First-principles data

We ran r2SCAN ΔSCF on r2SCAN+rVV10 geometries on a C atom (in C16H36MgN4; bonded to 3 H and C; C-C 1.52 Å; one of 8 alike) of reacted bis(N,N'-diisopropylacetamidinato)magnesium (turned into C16H36MgN4 (with H2 from the slab, on O)) on (101) surface of α-cristobalite SiO2 with a single-silanol density of 4.9 nm⁻² (coverage 0.61 × 10¹⁴ cm⁻²) (remark: not checked against measurements; other products may be lower) and found that its core-level C 1s binding-energy shift (relative to C bonded to 3 H and C in gaseous Mg(iPr-amd)2, 1.53 Å from its heavy neighbour) is 0.51 eV, its initial-state part of the C 1s shift (relative to C bonded to 3 H and C in gaseous Mg(iPr-amd)2, 1.53 Å from its heavy neighbour) is 1.24 eV and its final-state (screening) part of the C 1s shift (relative to C bonded to 3 H and C in gaseous Mg(iPr-amd)2, 1.53 Å from its heavy neighbour) is -0.73 eV.